Simulation summary

1. dissociation of adsorbed Al(CH3)3 into adsorbed Al(CH3)2 and adsorbed CH3 on Ru(10-15) bearing 1.8 acetylacetonate ligands per nm², 1.69 nm² cell, acac: acetylacetonate: harmonic transition-state theory on r2SCAN+rVV10//rev-vdW-DF2 (remark: the same calculation in rev-vdW-DF2 missed its lab check on clean surfaces' barriers; may be too fast, as any rise to the separated fragments isn't counted) lg(k_fwd/s⁻¹) at 200 °C 12.0, lg(k_fwd/s⁻¹) at 300 °C 12.1, lg(k_fwd/s⁻¹) at 400 °C 12.2, log10(sr) at 300 °C, with sr the reactive sticking coefficient without blocking by the layer 0.0
2. a-In–Ga–Zn–O with cation ratio In:Ga:Zn = 10:1:1, O atom (bonded to 2 In and 1 Ga; 3.57 Å from the defect) at an O vacancy with one H 2.5 Å away (charge -1; as H on metal; the missing O was bonded to 3 In and 1 Ga; the metals nearest to the vacant site are Ga at 1.6 Å, In at 2.1 Å, In at 2.2 Å, In at 2.4 Å and In at 3.6 Å): HSE06 on r2SCAN geometries (remark: such values missed their lab check; a learned potential made the glass; the structure isn't a minimum in HSE06; metals trap two of the electrons, and in HSE06 such forms are almost never as stable as charge +1) ¹⁷O quadrupolar coupling constant C_Q -5.16 MHz
3. [Ce(H3SiO4)2(H2O)6]⁺ = [Ce(H3SiO4)2(OH)(H2O)4] + H2O + H⁺ (aqueous), ligand, in any protonation state: silicate: ωB97M-V/SMD//B3LYP-D4 with no outer waters and a literature proton hydration energy (remark: this method missed its lab check; the method's mean absolute error on like measurements is 4.1 log units) acid dissociation exponent at 25 °C 9.6, ΔG°_rxn(25 °C) 54.7 kJ/mol
4. BN (F-43m), C on N's site next to a vacancy of N, charge +1, spin 1/2, about Cs symmetry, nucleus: B with 1 C at 1.49 Å and 2 N at 1.50 Å, 2.94 Å from the atom with the most spin: r2SCAN on HSE06 geometries ¹¹B quadrupolar coupling constant CQ 4.02 MHz, Voronoi atomic spin population ρ 0.085 electrons
5. amorphous In-Ga oxide (In:Ga = 1:2), O atom (neighbours Ga at 1.85 Å (which has 4 O), Ga at 1.87 Å (4 O), In at 2.28 Å (6 O); 2.34 Å from the defect) at an O vacancy holding one H (charge +1; as H on metal; the missing O was bonded to 1 In and 2 Ga; nearest metals Ga at 1.9 Å, In at 2.3 Å, Ga at 2.5 Å, Ga at 2.8 Å and Ga at 3.5 Å): HSE06 ΔSCF on r2SCAN geometries (remark: not checked against measurements; a learned potential made the glass; without the cell's charged background, about 0.2 eV higher per unit of positive charge) O 1s XPS binding energy shift vs. the mean over O atoms in the defect-free film 0.05 eV
6. Si–N bond scission in aqueous Si(CH3)2(NH2)-NHSiH3, a molecular model of SiCN, by H2O with the aid of NH3, 3 additional explicit H₂O, etchant at 1 mol L⁻¹, associative reaction path: r2SCAN-D4/SMD//B3LYP-D4 (remark: this method missed its lab check) reactant-complex free energy at 25 °C, referenced to the free reactants 16.4 kJ/mol, first transition-state free energy with respect to infinitely separated reactants (silicon–oxygen bond formation and hydrogen transfer, 25 °C) 79.7 kJ/mol, G_rel of the intermediate (adduct, 25 °C, separated reactants as reference) 12.2 kJ/mol, free energy of the second transition state (Si–N bond breaking and 2 hydrogen transfers) with respect to the isolated reactants at 25 °C 47.1 kJ/mol, Gibbs free energy change from the separated reactants to the product complex at 25 °C -16.9 kJ/mol
7. bare AlN(10-10), C atom (in C6O5W; bonded to W, and to N of the surface) of reacted W(CO)6 (split into C6O5W (on Al and N) and O (on Al)), coverage 1.08 per nm²: PBEsol ΔSCF on r2SCAN+rVV10 geometries (remark: its lab check passed, but had no case like this; other products may be lower; less sure, as electrons probably drifted into a level that the hole pulls down) C 1s BE (vs. E_vac of the adsorbate-free surface, one-point calibration to experiment) 290.43 eV
8. Ge(100)-(2×1) in the aligned arrangement of OH and H, one of each per dimer, the OH all on the same side of the row, recoil ejection of GeH from the surface, COM kick to GeH along the outward normal, 3 Ge-Ge bonds to slab, group's Ge at depth 2.12 Å from topmost atom, A_cell = 1.28 nm², T = 0 K: r2SCAN+rVV10 on r2SCAN geometries (remark: the same calculation in r2SCAN missed its lab check on differences between elements' cohesive energies) single-point removal energy of neutral GeH with no geometry optimization 5.83 eV
9. bare Co(0001), surface Co atom (bonded to 9 Co, and to I and Hf of the adsorbate; level with the adsorbate-free surface's top heavy atom; one of 2 alike) beside intact adsorbed HfI4, coverage 1.19 per nm²: r2SCAN on r2SCAN+rVV10 geometries Bader charge on Co in the ground state -0.09 e, Co Bader charge (core-hole state, incl. hole charge) -0.15 e, m_spin at the Co site (ground state) 1.68 μB, Co atomic spin moment (core-hole state) 0.38 μB
10. gas-phase reaction RhCl3F3 + HCl → RhCl4F2 + HF: CCSD(T)//ωB97X-D3(BJ) (remark: the same calculation in ωB97M-V missed its lab check on transition metals' reaction enthalpies; a large T1 diagnostic; a ground state's spin is unsure; a species has a lower, rearranged form) ΔH_rxn at 298 K -75.2 kJ/mol
11. Al3Ti (I4/mmm), interstitial P atom, p(PH3) = p(H2) = 1 bar, assuming no compound formation: PBEsol on rescaled r2SCAN geometries (remark: not checked against measurements) common logarithm of the equilibrium P-to-host atom ratio in solid solution at 100 °C -16.2, common logarithm of the equilibrium P-to-host atom ratio in solid solution at 400 °C -8.8, common logarithm of the equilibrium P-to-host atom ratio in solid solution at 800 °C -5.2
12. non-crystalline Ga-Zn oxide of metal composition Ga:Zn = 5:1, Ga atom (bonded to 4 O; 3.34 Å from the defect) at an O vacancy holding two H (charge +2; as one H on metal and a hydroxyl; the missing O was bonded to 3 Ga; nearest metals Ga at 1.8 Å, Ga at 1.8 Å, Ga at 2.5 Å, Ga at 3.3 Å and Ga at 3.4 Å): HSE06 on r2SCAN geometries (remark: such values missed their lab check; a learned potential made the glass) ⁷¹Ga C_Q 26.4 MHz
13. monoclinic ZrO2 (P21/c), As on O's site, on the O site with 4 Zr neighbours at a mean 2.21 Å, net spin 1 μB at charge +4 and 0 μB at charge +3: DD-r2SCAN (remark: it has rearranged away from the named sites; one charge is never the lowest (negative U); such values missed their lab check) vertical PL energy, conduction band electron captured by the defect at q = +4 3.09 eV, Franck-Condon photoionization energy for electron release from charge +3 4.87 eV
14. SiH3N(CH3)2 adsorbed on Si-terminated IrSi(011) (axes b < a < c) precovered with 7.6 Cl per nm², surface cell area 1.57 nm²: rev-vdW-DF2 (remark: it may split as it lands) carbon–nitrogen bond length in the adsorbate 1.45 Å, nitrogen–silicon bond length in the adsorbate 1.74 Å, r_max(Si–H), adsorbate-internal bonds 1.50 Å
15. α-quartz SiO2(10-10) at 7.6 vicinal silanol groups/nm², etch step (*O)3Si(OH) + H2O(g) → (*O)2Si(OH)2 + *OH (H2O breaking the Si-O back bond, with a neighbouring group of the surface as the proton's relay), 1.31 nm² surface cell: transition-state theory on HSE06-D3(BJ)//r2SCAN+rVV10 (remark: r2SCAN+rVV10 missed its lab check on barriers) log₁₀[r(1 Torr, 25 °C)/s⁻¹] for reaction from the gas phase (r per free site) -32.9, log₁₀[r(1 Torr, 250 °C)/s⁻¹] for reaction from the gas phase (r per free site) -18.3, log₁₀[r(1 Torr, 600 °C)/s⁻¹] for reaction from the gas phase (r per free site) -10.5, log10 of the rate constant in s⁻¹ for passage from the adsorbed state through the TS at 25 °C -31.8, log10 of the rate constant in s⁻¹ for passage from the adsorbed state through the TS at 250 °C -13.2, log10 of the rate constant in s⁻¹ for passage from the adsorbed state through the TS at 600 °C -3.4
16. a-In–Ga–Zn–O with cation ratio In:Ga:Zn = 1:1:2, Ga atom (bonded to 4 O; 3.00 Å from the defect) at interstitial H (charge +1; as a hydroxyl; nearest metals Zn at 2.4 Å, In at 2.6 Å, In at 2.7 Å, Zn at 2.9 Å and Zn at 3.0 Å): r2SCAN meta-GGA (remark: not checked against measurements; a learned potential made the glass; without the cell's charged background, about 0.2 eV higher per unit of positive charge; with the core hole its sign may differ) Ga 1s BE shift (initial state only) vs. mean Ga BE of the defect-free film 0.01 eV, ΔEB(Ga 1s, initial state) with respect to the same site in the defect-free cell 0.09 eV
17. a shorted capacitor of wurtzite ZnO (0001) between Hf-ended HfN(111) electrodes, 8 cation planes thick, rock-salt HfN strained to fit the film, single domain, planes counted from the interface that the polarization points away from: r2SCAN+rVV10 (remark: not checked against measurements; an interface reacted) out-of-plane component of the cation–anion relative polar displacement for cation layer 1 3.04 Å, out-of-plane component of the cation–anion relative polar displacement for cation layer 2 0.61 Å, out-of-plane component of the cation–anion relative polar displacement for cation layer 3 0.62 Å, out-of-plane component of the cation–anion relative polar displacement for cation layer 4 0.62 Å, out-of-plane component of the cation–anion relative polar displacement for cation layer 5 0.62 Å, out-of-plane component of the cation–anion relative polar displacement for cation layer 6 0.62 Å
18. polar orthorhombic HfO2 (Pca2_1), Mg-Si pair (Mg_{Hf}–Si_{Hf}), charge -1, spin 1/2, about C1 symmetry, nucleus: Si with 6 O at 1.75 to 1.89 Å, part of the defect, 1.75 Å from the atom with the most spin: r2SCAN on HSE06 geometries (remark: this charge is never the stable one; the electron may be partly the host's own; the isotropic part lacks core polarization) Fermi-contact hyperfine coupling a for silicon-29 31.8 MHz, ²⁹Si anisotropic hyperfine parameter b (with A∥ = a + 2b) -0.64 MHz
19. (0001)-oriented wurtzite Al0.67Sc0.33N between shorted (001)-oriented palladium electrodes, 8 cation layers thick, ordered alloy with minority cations in zigzag chains, fcc Pd strained to match the film, abrupt interfaces, single domain: LDA on r2SCAN+rVV10 geometries (remark: not checked against measurements; the electrode is strained by up to 6.7%; an electrode reconstructed) out-of-plane electric field in the film (negative when opposite to the polarization) -2.9 MV/cm
20. Si vacancy near the interface of nitrided SiO2 on the polar faces of 4H-SiC, 3.2 Å into the 4H-SiC from interface 1, the Si face, (0001), of 4H-SiC against nitrided SiO2, at a site bonded to 4 C: HSE06 hybrid DFT (remark: one site in one model; one charge is only metastable; this method missed its lab check) E(-3/-4) − EV in terms of the 4H-SiC valence band edge 3.24 eV, thermodynamic charge-transition level ε(-3/-4) below the conduction-band minimum of 4H-SiC -0.11 eV, defect level (-3/-4) above EV of a-SiO2 5.76 eV, conduction band minimum of amorphous SiO2 minus the (-3/-4) charge transition level 1.71 eV
21. Mo3Si (Pm-3n), freestanding NW (wire axis ∥ [111], D = 0.59 nm), 16-atom Mo12Si4 repeat unit: PBEsol on rescaled r2SCAN geometries (remark: this method missed its lab check on elements' work functions; counted from a Fermi level inside its gap) Φ 3.87 eV
22. TiO2:Bi,F (rutile, 1 Bi_Ti + 1 F_O in 16 f.u.), energetically lowest arrangement found, zero-stress geometry, Fmm2, a_rutile ≤ b_rutile, monodomain at 0 K, strain-clamped: r2SCAN+rVV10 with PBEsol's Born charges and ε∞ (remark: this method missed its lab check; the rutile cell can't hold a distortion that may lower it; functionals disagree on whether it's polar; the cell is polar, so this may be a frozen ferroelectric's response; undoped rutile TiO2 comes out much too soft) effective dielectric constant along the c axis over a ±1 MV/cm field range 231, change in c-axis polarization from 0 to 1 MV/cm 20.35 μC cm⁻², volumetric capacitive energy density at 1 MV cm⁻¹ along c 8.68 J/cm³
23. H-passivated Si(001)-2×1, band of the scissor of GeH2 bonded to two Si (2 modes per cell) at the reacting site before the step H* + H* → H2(g) (with one atom from each of two neighbouring top atoms that aren't dimerised (GeH-H and GeH-H); each site atom also has an outer H), cell area 2.4 nm²: r2SCAN+rVV10 (remark: not checked against measurements) absolute IR intensity A per cell (E-field perpendicular to the surface) 20 km/mol
24. short-circuited RuAl(110)/HfO2(001)/RuAl(110) capacitor with a ferroelectric Pca2_1 film, 8 cation planes thick, CsCl-type RuAl strained to fit the film, abrupt single-domain model, polarization counted from cubic fluorite, polarized from bottom to top, with one O moved from the film's outermost layer into the electrode at the bottom interface, one per 79 Å², neutral cell, planes counted from the interface that the polarization points away from: r2SCAN+rVV10 (remark: not checked against measurements) Fermi-level density of states of cation layer 1 0.065 per eV per cation, Fermi-level density of states of cation layer 2 0.0029 per eV per cation, Fermi-level density of states of cation layer 3 0.00021 per eV per cation, Fermi-level density of states of cation layer 4 1.7e-05 per eV per cation, Fermi-level density of states of cation layer 5 4.8e-05 per eV per cation, Fermi-level density of states of cation layer 6 0.00057 per eV per cation